r2SCAN+D3(BJ) predicts that Sb6Se2Te7 (C2/m) has a conduction-band effective mass of 0.13 m₀.
MACE-MPA-0+D3(BJ) (machine-learned potential) predicts that MgZn6O7 (C2/m) (+2.4% uniaxial strain along [010], other dimensions held) has an energy relative to the unstrained structure of 5.080 meV atom⁻¹ and an applied uniaxial stress (σ > 0 for tension) of 6.655 GPa.